crystal	space group	system	theory	theoretical smallest valence-to-conduction band gap at the same k-point [eV]
trigonal W4Se5Te3	P3m1, no. 156	uniaxially strained by +3% along [1-100], zero transverse strain	DFT (LDA)	0.353
tetragonal NaMg2AlS4	I-42m, no. 121	(100) in-plane biaxial strain of -2.4%	LMBJ	5.175
tetragonal TiGeO4	I-4m2, no. 119	+2% (001) biaxial strain, out-of-plane dimension fixed	DFT-HSE06	4.147
tetragonal AlBAs2	P-4m2, no. 115	-	DFT-HSE06	1.199